{"formula": "HfTiV₂O₈", "sg": "Imm2", "case": "neutral vacancy on the O sublattice (v(O)) (site 2 of 4), 36-atom cell", "xc": "r²SCAN", "remark": "doubtful: the average over energy may be far from the value at the Fermi level itself, and can even change the other way", "density of states within about 0.4 eV of the Fermi level [states/eV per atom]": 0.188}
{"formula": "MgZrTiO₅", "sg": "Cm", "case": "neutral Ti antisite on the Zr site (Ti(Zr)) (site 1 of 2), 48-atom cell, from the pure elements", "xc": "HSE06", "formation energy [eV]": 0.70}